Within r2SCAN meta-GGA, Ag substituting for Zn (site 1 of 3) in Ca2Zn3Al [Cm] (16.7% Ag) is found to have a cell length a of 10.46 Å, a lattice constant b of 4.561 Å, a unit cell dimension c of 7.377 Å, an average bond length at the dopant site (10 nearest neighbors) of 3.026 Å and an atomic volume change ΔΩ/Ω0 of 1.154 %.
Indium incorporated on the zinc sublattice (site 2 of 2) in CdHgZnTe3 [P3m1] (1 out of 8) was studied in r2SCAN meta-GGA, where its cell length a equals 4.572 Å, its unit cell dimension c equals 22.27 Å, its average bond length at the dopant site (4 nearest neighbors) equals 2.902 Å and its atomic volume change ΔΩ/Ω0 equals 1.682 %.
Within r2SCAN meta-GGA, iodine incorporated on the tellurium sublattice (site 1 of 2) in Sn5Te6 [C2/m] (1 out of 18) is found to have a cell length a of 7.649 Å, a lattice constant b of 13.34 Å, a unit cell dimension c of 7.678 Å, an average bond length at the dopant site (5 nearest neighbors) of 3.324 Å and an atomic volume change ΔΩ/Ω0 of 1.430 %.
Within HSE06 hybrid DFT, a two-dimensional structure of AlB2N3 is found to have a cell length a of 4.667 Å and an out-of-plane distance between the outermost atoms of 0.000 Å.
Copper incorporated on the nickel sublattice in BaNiGa2 [Cmcm] (1 out of 8) was studied in r2SCAN meta-GGA, where its cell length a equals 4.095 Å, its lattice constant b equals 12.11 Å, its unit cell dimension c equals 7.112 Å, its average bond length at the dopant site (6 nearest neighbors) equals 2.523 Å and its atomic volume change ΔΩ/Ω0 equals 0.550 %.
Within r2SCAN meta-GGA, ScHf2Si2 [P4/mbm] is found to have a cell length a of 7.020 Å, a unit cell dimension c of 3.697 Å, a crystal density of 8.350 g/cm3, a mean distance to the closest neighbouring atom of 2.642 Å and a min. internuclear distance of 2.464 Å.
Within r2SCAN meta-GGA, copper incorporated on the aluminum sublattice (next to 4 Al and 8 Ni) in Ni5Al3 [Cmmm] (1 out of 12) is found to have a cell length a of 6.658 Å, a lattice constant b of 7.343 Å, a unit cell dimension c of 3.687 Å, an average bond length at the dopant site (12 nearest neighbors) of 2.526 Å and an atomic volume change ΔΩ/Ω0 of -0.644 %.
Rh2ZnIn5 [P42/m] was studied in r2SCAN meta-GGA, where its cell length a equals 6.903 Å and its unit cell dimension c equals 7.204 Å.